amorphous In-Ga-Zn oxide (In:Ga:Zn = 2:1:1), O atom (bonded to 4 In; 3.65 Å from the defect) at interstitial H (charge +1; as a hydroxyl; nearest metals Zn at 2.6 Å, In at 2.7 Å, In at 3.0 Å, In at 3.0 Å and In at 3.0 Å) | LAK on r2SCAN geometries (remark: such values missed their lab check; a learned potential made the glass; includes a lasting rearrangement of the glass) | quadrupole coupling C_Q of ¹⁷O: -2.47 MHz
P at the Σ13 (320) symmetric tilt grain boundary about [001] in fcc Cu, best interstitial site found, one segregated atom per 0.69 nm² of boundary plane | r2SCAN (remark: this method missed its lab check) | segregation energy from a substitutional site in bulk Cu (negative if bound): -0.55 eV
gaseous CoCp(vtms), name: (cyclopentadienyl)(vinyltrimethylsilane)cobalt | PBE0-D3(BJ)//ωB97X-D3(BJ) (remark: not checked against measurements; a ground state's spin is unsure) | adiabatic ionization energy: 6.46 eV
clean GaP(110) slab, reaction Bi(CH3)3(g) → Bi(CH3)2* + CH3* (dissociative adsorption; Bi(CH3)2 goes to the P atom and CH3 to the Ga atom) at two bonded surface atoms (bare Ga and bare P), 1.25 nm² supercell | transition-state theory on r2SCAN+rVV10 (remark: this method missed its lab check on barriers) | log10 of the rate of crossing the barrier in s⁻¹ (from the gas at 1 Torr, per free site, 400 °C): -0.7 | log10 of the rate of crossing the barrier in s⁻¹ (from the gas at 1 Torr, per free site, 550 °C): -0.4 | log10 of the rate of crossing the barrier in s⁻¹ (from the gas at 1 Torr, per free site, 700 °C): -0.1 | log10 of the rate constant of crossing the barrier in s⁻¹ (from the adsorbed state, 400 °C): 4.0 | log10 of the rate constant of crossing the barrier in s⁻¹ (from the adsorbed state, 550 °C): 5.5 | log10 of the rate constant of crossing the barrier in s⁻¹ (from the adsorbed state, 700 °C): 6.5
the reaction HfH(cyclo[CCHCHCHCH])(NH)Cl* → HfH(NH)Cl* + cyclo[CCHCHCHCH]* on Hf/N-terminated HfN(100) | optB88-vdW//rev-vdW-DF2 (remark: this method puts whole depositions too far uphill) | reaction energy (each species adsorbed separately): 1.01 eV
TiN(111) with NH adsorbed at 100% of the lattice positions that the next N atoms would occupy, surface Ti atom (bonded to 2 N, and to 3 O of the adsorbate; 1.4 Å above the adsorbate-free surface's top heavy atom) beside reacted O3 (split into HO2 (with H from the slab, on Ti) and O (on Ti)), surface concentration Γ = 1.08 nm⁻² | RPBE ΔSCF on r2SCAN+rVV10 geometries (remark: its lab check passed, but had no case like this; an idealized termination; its calibration, in a metal, may not carry over; other products may be lower) | core-level Ti 2p3/2 binding energy (from the Fermi level, calibrated to one measured line): 455.18 eV
the reaction Al(N(CH3)2)2* → Al(N(CH3)2)* + N(CH3)2* on Al-terminated NiAl(100) | harmonic transition-state theory on rev-vdW-DF2 (remark: this method missed its lab check on barriers) | log10 of the forward rate constant in s⁻¹ (200 °C): 5.0 | log10 of the forward rate constant in s⁻¹ (300 °C): 6.5 | log10 of the forward rate constant in s⁻¹ (400 °C): 7.5 | log10 of the backward rate constant in s⁻¹ (300 °C, per site at unit coverages): 4.7
substrate-free Hf0.5Zr0.5O2 film with a thickness of 6 cation layers, cut parallel to the (010) plane of the polar Pca21 crystal, c is the polar axis, cation planes alternate between Hf and Zr, 1×2 surface unit cell, nothing adsorbed | HSE06 on r2SCAN+rVV10 geometries (remark: this method missed its lab check; it may have no barrier to the lower form; only metastable; the k-mesh can miss a band edge) | ionisation energy (from the bulk band edge, face with the higher vacuum level): 9.29 eV | ionisation energy (from the bulk band edge, face with the lower vacuum level): 8.44 eV
gaseous SeH(NHtBu), name: (tert-butylamido)hydridoselenium | G0W0@ωB97X-D3(BJ)//ωB97X-D3(BJ) | binding energy of occupied level 13 (counted from the highest, with levels of like energy grouped): 18.5 eV
wurtzite aluminium nitride, vacancy on the N sublattice next to Sc substituting for Al, charge -2, spin 1/2, about C1 symmetry, nucleus: Sc with 3 N at 2.13 to 2.18 Å, part of the defect and with the most spin | PBEsol on HSE06 geometries (remark: transition-metal guests' couplings missed their lab check; the orbital term is left out, and may be large) | isotropic ⁴⁵Sc hyperfine coupling a: 12.6 MHz | axial ⁴⁵Sc hyperfine coupling b (A∥ = a + 2b): 29.2 MHz
amorphous oxide with a metal composition of In:Ga:Zn = 3:2:1, Ga atom (bonded to 5 O at 1.88 to 2.00 Å), undefected host, quenched structure no. 8 | HSE06 on r2SCAN geometries (remark: such values missed their lab check; a learned potential made the glass) | quadrupole coupling C_Q of ⁷¹Ga: 8.2 MHz
zinc-blende Si0.5Ge0.5, Nb substituting for Si, an ordered alloy, charge 0, spin 1/2, about D2d symmetry, nucleus: Si with 4 Ge at 2.40 Å, 3.95 Å from the atom with the most spin, mean of 4 alike | r2SCAN on HSE06 geometries | net spin on the atom (in its Voronoi cell): -0.002 electrons
reaction Ir(Me-amd)(CO)2* → Ir(Me-amd)(CO)* + CO* on Ir(111) precovered with 5.0 C2H5 per nm², 1.61 nm² cell, Me-amd: N,N'-dimethylacetamidinate | RPBE//rev-vdW-DF2 (remark: the reactant is unbound in this method, so this means little) | activation barrier from the adsorbed reactant: 0.44 eV
H-passivated InN(0001) (2×2) surface with N adatoms, reaction GaH(g) → GaH* (adsorption of a growth species), 1.30 nm² surface cell | r2SCAN+rVV10 (remark: not checked against measurements; a bond of the slab itself opens) | adsorption energy (negative if bound): -2.70 eV
HfB2 [P6/mmm], interstitial O, most stable site, O next to 1 B, O taken from O2 gas | r2SCAN (remark: not checked against measurements) | solution energy (without zero-point energy): 1.86 eV | solution energy (with zero-point energy): 1.94 eV
Si vacancy near the interface in a ZrO2/SiO2/Si(001) stack, in Si, 1.7 Å from interface 1 (upper Si(001) face in contact with SiO2), site coordinated by 4 Si | HSE06 (remark: one site in one model; shallow levels aren't counted; a nearby site is lower; a lower state of another sort isn't counted; the defect moves or rebonds away from this site; includes a wider rearrangement of the stack) | stable charge with the Fermi level at the VBM of Si: 1 e | stable charge with the Fermi level at the CBM of Si: -1 e
H_O in a-InSiO (In:Si = 5:1), total charge -1, r(Si–H) = 1.46 Å, r(H···O) = 2.40 Å to the nearest O | r2SCAN (remark: a learned potential made the glass; this method's wavenumbers just missed their lab check) | highest harmonic wavenumber of H: 2261 cm-1 | Bader charge of H: -0.72 e
aluminium arsenide (AlAs) [F-43m], As-site O in the core of the 30° As-core Shockley partial, Burgers vector 1/6⟨112⟩, line along ⟨110⟩, glide plane (111), core structure: glide set, with its core atoms paired along the line, one defect per 16.1 Å of line | r2SCAN (remark: this method missed its lab check in Si; includes the potential of a charged line, which depends on the cell) | binding energy to the dislocation (positive if they attract, Fermi level at mid-gap, charge -1 at the core and +1 in the bulk): 2.27 eV | binding energy to the dislocation (positive if they attract, charge +1): 0.66 eV | binding energy to the dislocation (positive if they attract, charge -1): 2.89 eV
reaction Mo((CH3)3CN)2(N(CH3)2)2* → Mo((CH3)3CN)2(N(CH3)2)* + N(CH3)2* on Si-terminated tetragonal MoSi2(112) precovered with 3.6 I per nm², surface cell area 1.65 nm² | r2SCAN+rVV10//rev-vdW-DF2 (remark: the same calculation in rev-vdW-DF2 missed its lab check on clean surfaces' barriers; any barrier to entering the layer is left out; no saddle was found on the path) | energy of the proposed path's top relative to the gas-phase reactant: -2.11 eV
m-WO3(001), initially bare, θ(HCl) = 3.7 nm⁻², reaction HCl(g) → HCl(surface, split or whole), 1.08 nm² surface cell | RPBE//r2SCAN+rVV10 (remark: not checked against measurements) | mean reaction energy (from zero up to this coverage): 0.11 eV | mean reaction energy (from 2.8 per nm² up to this coverage): 0.30 eV
amorphous oxide with a metal composition of In:Ga:Zn = 1:2:1, Zn atom (bonded to 4 O; 3.10 Å from the defect) at an O vacancy holding two H (charge +2; as one H on metal and a hydroxyl; the missing O was bonded to 2 In, 1 Ga and 1 Zn; nearest metals Zn at 2.0 Å, In at 2.2 Å, In at 2.3 Å, Ga at 2.5 Å and In at 3.4 Å) | r2SCAN (remark: such values missed their lab check; a learned potential made the glass) | quadrupole coupling C_Q of ⁶⁷Zn: 32.7 MHz | field-gradient asymmetry η: 0.35
monoclinic hafnium(IV) oxide, N substituting for O next to N substituting for O, 3-fold Hf-coordinated O site (mean distance 2.08 Å) and 3-fold Hf-coordinated O site (mean distance 2.08 Å), total magnetic moment 1 μB for q = +1 and 0 μB for q = 0 | HISS (remark: it has rearranged away from the named sites; one charge is never the lowest (negative U); the host also self-traps holes; such values missed their lab check) | emission width at 0 K (hole capture at charge 0): 0.57 eV
hydroxylated monoclinic ZrO2(-111), with 4.5 bridging OH per nm², reaction O-H* + Ti(OiPr)4 → O-Ti(OiPr)3* + iPrOH (first ligand exchange), 1.33 nm² supercell | r2SCAN+rVV10 | length of the new Ti-O bond in the product: 1.76 Å
Hf0.5Zr0.5O2:(Zn,W) in the polar Pca2₁ phase, on 3.12% and 3.12% of cation sites respectively, at zero stress, single quasirandom Hf15Zr15ZnWO64 supercell without domain walls, tensor axes: 1 long axis, 3 along P (P = 0 in fluorite) | HSE06 (remark: not checked against measurements) | piezoelectric constant e33: -1.56 C/m² | piezoelectric constant e31: -2.71 C/m² | piezoelectric constant e32: -1.80 C/m² | piezoelectric constant e15: -0.42 C/m² | piezoelectric constant e24: 0.52 C/m²
amorphous In-Ga-Zn oxide (In:Ga:Zn = 4:2:3), O vacancy holding one H (charge 0; as H on metal; the missing O was bonded to 2 In and 1 Zn; nearest metals Zn at 1.9 Å, In at 1.9 Å, In at 2.9 Å, In at 2.9 Å and Ga at 3.2 Å) | r2SCAN (remark: not checked against measurements; a learned potential made the glass; this form is never the stable one in HSE06) | standard deviation of the whole ESR pattern from In, Ga and H hyperfine splittings: 281.2 mT | standard deviation of the whole ESR pattern from In, Ga and H hyperfine splittings (without the nucleus that adds most): 11.8 mT | participation ratio of the spin (as a share of a cell of about 170 atoms): 0.050
Mo at the Rh(111)/TiN(111) coincidence interface with N-terminated TiN, areal solute density 1/1.00 nm⁻², commensurate 16:13 surface cells, θ = 13.9°, ε(TiN) = -0.4%, -0.4% | PBEsol (remark: not checked against measurements; an idealized interface, with no sites tried inside the TiN) | segregation energy from a substitutional site in bulk Rh (negative if bound) (most stable site): -0.73 eV
TiSi2O6 (amorphous), one Cl2 molecule, at one cell's bottleneck, in a ring of 4 Ti, 5 Si and 9 O atoms, centred 2.2 Å from the nearest atom of the undisturbed glass, closest contact Cl to O 2.61 Å | r2SCAN+rVV10 (remark: not checked against measurements; a learned potential made the glass; bonds of the glass change; for the intact gas, which may also react with the glass; counted from a lower form of the glass; a lower path may be missing) | barrier to permeation (highest point of the easiest path through the glass, relative to the free gas): 2.12 eV | barrier to diffusion (highest point of the easiest path through the glass, relative to the lowest site): 2.15 eV | zero-point correction to the barrier to permeation: 0.05 eV
Te-substituted GaP (F-43m, P-site dopant fraction 6.25%, dopant concentration 1.5×10²¹ cm⁻³), without spin-orbit coupling, periodic arrangement of neutral dopant atoms, undoped bulk r2SCAN cell dimensions | HSE06 on r2SCAN geometries (remark: this method missed its lab check; the sampled k-points may miss some valleys) | optical effective mass (undoped host with as many electrons in jellium): 0.405 m_e | unscreened plasma energy (undoped host with as many electrons in jellium): 2.29 eV
amorphous Ga-Zn oxide (Ga:Zn = 5:1), Zn atom (bonded to 4 O; 2.34 Å from the defect) at interstitial H (charge +1; as a hydroxyl; nearest metals Ga at 2.3 Å, Zn at 2.3 Å, Ga at 2.7 Å, Ga at 3.0 Å and Ga at 3.6 Å) | r2SCAN (remark: not checked against measurements; a learned potential made the glass; without the cell's charged background, about 0.2 eV higher per unit of positive charge; with the core hole its sign may differ) | initial-state Zn 1s binding-energy shift (relative to its element's mean in the defect-free film): 0.24 eV | initial-state Zn 1s binding-energy shift (relative to the same atom without the defect): -0.02 eV
adsorbate-free W(110), band of the Mo-F stretch of F bonded to Mo and W (mixed with the W-F stretch of F bonded to Mo and W; 2 modes per cell) at the reacting site after the step MoF6 → MoF5* + F*, cell area 1.1 nm² | r2SCAN+rVV10 (remark: not checked against measurements; the product may have lower forms) | infrared intensity (per cell, field normal to the surface): 7.8 km/mol
one Cu atom adsorbed on two Co monolayers grown pseudomorphically on Rh(111) | transition-state theory on RPBE with PBEsol's prefactor (remark: not checked against measurements; the adatom is metastable, as it's lower once it enters or rearranges the surface; the added element's arrangement is assumed; only a scale, as the barrier is under 3 kT) | rate per path of hopping in the easiest direction (25 °C): 1.4e+11 s⁻¹ | rate per path of hopping in the easiest direction (100 °C): 2.5e+11 s⁻¹ | rate per path of hopping in the easiest direction (250 °C): 4.8e+11 s⁻¹ | rate per path of hopping in the easiest direction (400 °C): 6.8e+11 s⁻¹
BF3 adsorbed on bare wurtzite-phase ZnO(10-10), molecular adsorbate, areal density 0.75 nm⁻² | RPBE-D3//r2SCAN+rVV10 (remark: not checked against measurements) | adsorption energy (negative if bound): -1.49 eV